A15 Ta₃Au, cobalt at the gold position, 1 out of 8 by MACE-MPA-0 (machine-learned potential) -> substitution energy 0.11 eV
Ta3RuSe8 (space group Cm), Bi substituting for Se (site 3 of 4), 1 in 16 by HISS (remark: doubtful: the cells may differ in a second way, such as a distortion that only some of them made, so their differences needn't come from the stated change) -> density of states within about 0.4 eV of the Fermi energy 0.187 states/eV per atom
(001)-oriented CaCo₄Sn₆ surface (space group #121), 13.9 Å thick by PET-OMat-S (machine-learned potential) -> surface energy γ 0.86 J m-2
Sr₆HfO₈ (space group #225) by LDA (remark: doubtful) -> hole eff. mass (directional harmonic avg.) 1.264 m_0
V₂MoAu (space group #123) by rev-vdW-DF2 -> density of states within about 0.4 eV of the Fermi energy 1.116 states/eV per atom
(010)-oriented LaCo₂Ga₅ surface (space group #71), 10.2 Å thick by PBEsol -> density of states within about 0.2 eV of the Fermi energy 0.566 states/eV per atom
(112̄0)-oriented wurtzite CdO surface, 14.5 Å thick by LDA -> surface energy γ 1.03 J m-2 [experiment: CdO (Fm-3m): mean surface energy = 0.5 J/m² (rough surface enthalpy from heat of dissolution of powder, heat of solution calorimetry)]
Ti2MoSb (space group P4/mmm), Ta substituting for Ti, 1 in 16 by r2SCAN -> density of states within about 0.4 eV of the Fermi energy 0.644 states/eV per atom
Pt₃S₄Te₂ (space group #12), phosphorus at the tellurium position, 1 out of 6 by HSE06+D3(BJ) (remark: doubtful: the cell isn't fully relaxed) -> computed HOMO-LUMO energy gap ΔEHL 0.000 eV
CuAsSe2 (space group Pna21), (100) surface, 11.4 Å film by LDA (remark: doubtful: the cell's symmetry or starting geometry may have kept it from a lower structure) -> computed min. direct gap 0.484 eV
LaAuIn₅ (space group #123), aluminum at the indium position (12-fold site), 1 out of 20 by SG4 (remark: doubtful: it includes the strain energy of another functional's geometry) -> substitution energy 0.33 eV
SnGeO₃ (space group #14), two-dimensional structure, 2L by LDA -> electron effective mass m* 0.63 m_0
WTe₂, selenium at the tellurium position in a sheet, 4.17% Se doping by PBEsol -> electron affinity 3.56 eV
VMo (space group Fd-3m), (111) surface, 10.5 Å film by HSE06 -> computed E_gap 0.00 eV
Hf3SnN2 (space group P63/mmc), neutral Sn-on-Hf antisite (6-fold site), 36-atom cell by r2SCAN -> average outward relaxation of the first-neighbor shell around the defect 0.161 Å, maximum host-atom displacement Δr_max 0.164 Å
Cd₆SSe₃Te₂ (space group #6), neutral selenium-on-tellurium antisite (site 1 of 2), vs. pure elements, 24 atoms/cell by SCAN (remark: doubtful: it includes the strain energy of another functional's geometry) -> formation energy E_f -0.49 eV